Simulation summary

Task: estimate the RPBE-D3//r2SCAN+rVV10 result for Sn(NMe2)4 adsorbed on amorphous HfO2 with 6.7 OH per nm² (coverage 0.84 per nm², reacted: SnC8H25N4 (with H from the surface, on Hf and O)) (remark: not checked against measurements; one small patch, and a learned potential made the glass; other products may be lower).
Answer: ΔE_ads, reactive, from the gas phase (exothermic < 0) -2.05 eV

Task: estimate the rev-vdW-DF2//r2SCAN+rVV10 result for HF on the bare Si(111) (2×2) adatom–rest-atom surface (coverage 0.65 per nm², reacted: split into F (on Si) and H (on Si), 1 F-H bond opened) (remark: the same calculation in r2SCAN+rVV10 missed its lab check; other products may be lower).
Answer: ΔE_ads, reactive, from the gas phase (exothermic < 0) -2.47 eV

Q: What does RPBE-D3//r2SCAN+rVV10 give for 3-hexyne adsorbed on dried amorphous SiO2, with strained, exposed Si and 1.4 free OH per nm² (coverage 0.69 per nm², reacted: 1 of its C on 1 Si, 1 of its C on 1 O, inserted into a surface bond, and in the surface 1 Si-O bond opened) (remark: the same calculation in r2SCAN+rVV10 missed its lab check; one small patch, and a learned potential made the glass; the surface is metastable, as it has a lower form; other products may be lower)?
A: The ΔE_ads, reactive, from the gas phase (exothermic < 0) is -1.85 eV.

Task: estimate the HSE06-D3//r2SCAN+rVV10 result for Si2H6 on defective single-layer MoS2 (unsupported), with 1 in 16 S sites of the top S layer vacant (coverage 0.72 per nm², reacted: split into SiH2 (on Mo) and SiH4 (unbound), 1 Si-H and 1 Si-Si bonds opened and 1 Si-H bond formed) (remark: not checked against measurements; other products may be lower).
Answer: ΔE_ads, reactive, from the gas phase (exothermic < 0) -2.02 eV

Task: estimate the r2SCAN+rVV10 result for trisilylamine adsorbed on hydroxylated rutile SnO2(110), with 4.7 terminal OH and 4.7 bridging OH per nm² (coverage 0.78 per nm², reacted: split into Si3NH7 (on O) and H2 (unbound), 2 Si-H bonds opened and 1 H-H bond formed) (remark: not checked against measurements; electrons probably enter the slab's conduction band, so it's sensitive to the cell and method; depends on the slab's thickness; other products may be lower).
Answer: ΔE_ads, reactive, from the gas phase (exothermic < 0) -1.71 eV

Task: estimate the RPBE result for SiH4 adsorbed on bare Pt(111) (coverage 0.94 per nm², reacted: split into SiH (on Pt) and 3 × H (on Pt), 3 Si-H bonds opened) (remark: the same calculation in r2SCAN+rVV10 missed its lab check).
Answer: ΔE_ads, reactive, from the gas phase (exothermic < 0) -2.63 eV

Q: What does rev-vdW-DF2//r2SCAN+rVV10 give for AlMe3 adsorbed on fluorinated anatase TiO2(001), with 4.7 terminal F per nm² (coverage 0.78 per nm², reacted: split into AlCH3 (on F and O) and C2H6 (unbound), 2 Al-C bonds opened and 1 C-C bond formed) (remark: not checked against measurements; electrons probably enter the slab's conduction band, so it's sensitive to the cell and method; the real surface's reconstruction is left out; counts from the monomer, though the vapour can be largely dimers; other products may be lower)?
A: The ΔE_ads, reactive, from the gas phase (exothermic < 0) is -2.76 eV.

Task: estimate the HSE06-D3//r2SCAN+rVV10 result for F2/Cu2O(111), clean surface (coverage 0.81 per nm², reacted: split into 2 × F (on Cu), 1 F-F bond opened) (remark: not checked against measurements; the gap nearly closes, so it's sensitive to the cell and method; distant slab atoms move, so it may depend on the cell's size; the surface is metastable, as it has a lower form).
Answer: ΔE_ads, reactive, from the gas phase (exothermic < 0) -5.70 eV

Q: What does rev-vdW-DF2//r2SCAN+rVV10 give for SiHCl3 adsorbed on hydroxylated bixbyite Y2O3(111) with 3.1 × 10¹⁴ bridging OH per cm² (coverage 0.52 per nm², reacted: split into SiHCl2 (on O) and Cl (on Y), 1 Si-Cl bond opened) (remark: not checked against measurements; other products may be lower)?
A: The ΔE_ads, reactive, from the gas phase (exothermic < 0) is -3.13 eV.

Task: estimate the RPBE-D3//r2SCAN+rVV10 result for AlMe2Cl adsorbed on fluorinated rutile GeO2(110), with 5.6 terminal F and 5.6 bridging F per nm² (coverage 0.93 per nm², reacted: AlC2H6FCl (with F from the surface, on F), 1 Al-C bond opened and 1 C-C bond formed) (remark: not checked against measurements; electrons probably enter the slab's conduction band, so it's sensitive to the cell and method; depends on the slab's thickness; counts from the monomer, though the vapour can be largely dimers; other products may be lower).
Answer: ΔE_ads, reactive, from the gas phase (exothermic < 0) -2.21 eV

Task: estimate the r2SCAN+rVV10 result for adsorbed TiCl4 on the hydroxylated (001) surface of monoclinic ZrO2, with 7.5 bridging OH groups per nm² (coverage 0.93 per nm², reacted: split into TiCl3 (on O and Zr) and Cl (on Zr), 1 Ti-Cl bond opened) (remark: not checked against measurements; other products may be lower).
Answer: ΔE_ads, reactive, from the gas phase (exothermic < 0) -2.17 eV

Task: estimate the rev-vdW-DF2 result for Si(OEt)4 adsorbed on Mo(110), with half a layer of O in threefold hollows (2×1) (coverage 0.89 per nm², reacted: split into SiC6H15O3 (on Mo and O) and C2H5O (on Mo), 1 Si-O bond opened) (remark: not checked against measurements; other products may be lower).
Answer: ΔE_ads, reactive, from the gas phase (exothermic < 0) -2.35 eV

Q: What does HSE06-D3//r2SCAN+rVV10 give for NF3 adsorbed on hydroxylated hexagonal La2O3(0001), with 10.0 OH per nm² (coverage 0.83 per nm², reacted: split into NF2 (unbound) and F (on La), 1 F-N bond opened) (remark: not checked against measurements; one of several forms of this termination; the surface is metastable, as it has a lower form; other products may be lower)?
A: The ΔE_ads, reactive, from the gas phase (exothermic < 0) is -0.35 eV.

Task: estimate the rev-vdW-DF2//r2SCAN+rVV10 result for clean amorphous Al2O3 with adsorbed HfCl4 (coverage 0.90 per nm², reacted: split into HfCl3 (on Al and O) and Cl (on Al), 1 Hf-Cl bond opened) (remark: not checked against measurements; one small patch, and a learned potential made the glass; other products may be lower).
Answer: ΔE_ads, reactive, from the gas phase (exothermic < 0) -2.87 eV

Q: What does vdW-DF2 give for EtCOOH adsorbed on Ir(111), with a quarter layer of O in fcc hollows (2×2) (coverage 0.98 per nm², reacted: split into C3H5O (on Ir and O) and OH (on Ir), 1 C-O bond opened) (remark: not checked against measurements; other products may be lower)?
A: The ΔE_ads, reactive, from the gas phase (exothermic < 0) is -0.87 eV.

Q: What does optB88-vdW give for ClF3 on the bare (001) surface of TiSi2 in the C54 structure (coverage 0.64 per nm², reacted: split into Cl (on Ti) and 3 × F (on Ti), 3 Cl-F bonds opened) (remark: not checked against measurements; the thin slab distorts; the surface is metastable, as it has a lower form)?
A: The ΔE_ads, reactive, from the gas phase (exothermic < 0) is -14.53 eV.

Task: estimate the vdW-DF2 result for (3-aminopropyl)triethoxysilane adsorbed on TiN(111), with a full layer of O in the places of the next N, and H on one O in three (coverage 0.62 per nm², reacted: SiC9H24NO3 (with H from the surface, unbound)) (remark: not checked against measurements; an idealized termination; other products may be lower).
Answer: ΔE_ads, reactive, from the gas phase (exothermic < 0) -1.74 eV

Task: estimate the r2SCAN+rVV10 result for AlMe2Cl adsorbed on bare β-Si3N4(10-10) (coverage 0.76 per nm², reacted: split into AlCH3 (on N), CH3 (on Si) and Cl (on Si), 1 Al-C and 1 Al-Cl bonds opened) (remark: not checked against measurements; counts from the monomer, though the vapour can be largely dimers).
Answer: ΔE_ads, reactive, from the gas phase (exothermic < 0) -7.45 eV

Q: What does ωB97M-V//r2SCAN+rVV10 give for CF2 on a Ge(100)-(2×1) slab whose dimer atoms each carry one Cl (coverage 0.78 per nm², reacted: its C on 2 Ge, inserted into a surface bond, and in the surface 1 Ge-Ge bond opened) (remark: not checked against measurements; other products may be lower)?
A: The ΔE_ads, reactive, from the gas phase (exothermic < 0) is -1.86 eV.

Task: estimate the rev-vdW-DF2//r2SCAN+rVV10 result for SiH(NMe2)3 adsorbed on bare β-Ga2O3(010) (coverage 0.73 per nm², reacted: split into SiC4H12N2 (on Ga and O), H (on Ga) and C2H6N (on Ga), 1 Si-H and 1 Si-N bonds opened) (remark: not checked against measurements; the surface is metastable, as it has a lower form; other products may be lower).
Answer: ΔE_ads, reactive, from the gas phase (exothermic < 0) -3.33 eV

Task: estimate the r2SCAN+rVV10 result for SiHCl3 adsorbed on the clean Cu(111) surface (coverage 1.14 per nm², reacted: split into SiHCl2 (on Cu) and Cl (on Cu), 1 Si-Cl bond opened) (remark: this method missed its lab check; other products may be lower).
Answer: ΔE_ads, reactive, from the gas phase (exothermic < 0) -1.31 eV

Q: What does rev-vdW-DF2//r2SCAN+rVV10 give for Hf(NMe2)4 adsorbed on hydroxylated wurtzite ZnO(10-10), with 3.0 terminal OH, 3.0 bridging OH and 3.0 H2O per nm² (coverage 0.75 per nm², reacted: HfC8H25N4 (with H from the surface, on O)) (remark: not checked against measurements; other products may be lower)?
A: The ΔE_ads, reactive, from the gas phase (exothermic < 0) is -2.11 eV.

Task: estimate the ωB97M-V//r2SCAN+rVV10 result for trisilylamine adsorbed on bare amorphous InGaZnO4 (coverage 0.86 per nm², reacted: split into Si3NH8 (on O and Zn) and H (on Ga), 1 Si-H bond opened) (remark: not checked against measurements; one small patch, and a learned potential made the glass; other products may be lower).
Answer: ΔE_ads, reactive, from the gas phase (exothermic < 0) -3.06 eV

Q: What does r2SCAN+rVV10 give for dicobalt hexacarbonyl tert-butylacetylene adsorbed on Ru(0001), with a quarter layer of O in hcp hollows (2×2) (coverage 0.57 per nm², reacted: split into Co2C12H9O6 (on O and Ru) and H (on Ru), 1 C-H bond opened) (remark: not checked against measurements; other products may be lower)?
A: The ΔE_ads, reactive, from the gas phase (exothermic < 0) is -4.83 eV.

Task: estimate the RPBE-D3//r2SCAN+rVV10 result for XeF2 adsorption on Si0.5Ge0.5(100), each dimer OH-terminated at Si and H-terminated at Ge, in an alternating (zigzag) arrangement along the row (coverage 0.82 per nm², reacted: split into Xe (unbound), F (on Ge) and F (on Si), 2 Xe-F bonds opened) (remark: not checked against measurements; one random arrangement of the alloy; other products may be lower).
Answer: ΔE_ads, reactive, from the gas phase (exothermic < 0) -5.89 eV

Task: estimate the RPBE-D3//r2SCAN+rVV10 result for atomic H adsorbed on 4H-SiC(0001), with one H on each top Si atom (coverage 1.02 per nm², reacted: H2 (with H from the surface, unbound)) (remark: not checked against measurements; other products may be lower).
Answer: ΔE_ads, reactive, from the gas phase (exothermic < 0) -0.76 eV

Task: estimate the r2SCAN+rVV10 result for HBr adsorbed on the clean Ti(0001) surface (coverage 0.84 per nm², reacted: split into Br (on Ti) and H (on Ti), 1 Br-H bond opened) (remark: this method missed its lab check; the slab's magnetism is unchecked; the slab's magnetism is probably much exaggerated; other products may be lower).
Answer: ΔE_ads, reactive, from the gas phase (exothermic < 0) -4.22 eV